Computed values

HSE predicts that C₄H₁₂Cl₄S₂Zr in #9 has a calculated min. direct gap of 4.33 eV and a calculated band gap including spin-orbit coupling of 4.32 eV. r²SCAN gives La2Rh4AuSn3 in P-4m2 a density of states at the Fermi energy of 0.50 per eV per atom. r2SCAN+rVV10 predicts that Cs3HgCd2Br9 in P-3m1 has an occupation n_5p per Cs atom of 6.0, a normalized first moment of the occupied Cs 5p projected density of states about the VBM of -6.74 eV, an occupation n_5d per Hg atom of 10, a normalized first moment of the occupied Hg 5d projected density of states about the VBM of -5.81 eV, an occupation n_4d per Cd atom of 10 and a normalized first moment of the occupied Cd 4d projected density of states about the VBM of -7.54 eV. r²SCAN predicts that CaSiN₂ in #64 has an effective mass of electrons of 1.40 m0. r2SCAN shifted to the HSE06 gap gives Cs₂RbSiF₇ in #65 a refractive index in the long-wavelength limit of 1.46, an optical permittivity ε_opt of 2.14, a RI at 589 nm of 1.47, a zero-frequency electronic birefringence Δn(0) of 0.005, a Δn(589 nm) of 0.006 and an Abbe number of 100. r²SCAN gives Zr₂ZnGa in #123 a stiffness matrix element C11 of 160 GPa, a stiffness matrix element C12 of 72.9 GPa, a stiffness matrix element C13 of 95.6 GPa, a stiffness matrix element C33 of 153 GPa, a stiffness matrix element C44 of 87.2 GPa and a stiffness matrix element C66 of 0.8 GPa. r²SCAN predicts that CrNi₅Pd₂ in #139 has a mean local plus induced spin moment per Cr atom of 5.4 μ_B. r²SCAN predicts that YAgZnAl in #216 (remark: metallic, and in good metals electrons carry most of the heat) has a bulk-to-shear modulus ratio of 2.83, a longitudinal sound velocity of 4.51 km/s, a S-wave velocity V_S of 2.21 km/s, a Debye velocity of 2.48 km/s, a Debye temperature θ_D of 278 K and a glass limit of κ_lat of 0.70 W/m·K. r2SCAN+rVV10 predicts that Hg₃ZrSe₂Br₆ in #164 has a minimum mercury–selenium bond distance d_min of 2.54 Å and a minimum zirconium–bromine bond distance d_min of 2.62 Å. r²SCAN predicts that FeRhAu in Cmcm has a ⟨ε_2^inter⟩ (800–2500 nm) of 45. r²SCAN gives LaPt₃Zn₂ in #191 a calculated band gap of 0.00 eV. r2SCAN+rVV10 predicts that RbKNp₂Cl₈ in #2 has a heat of formation of -2.41 eV per atom.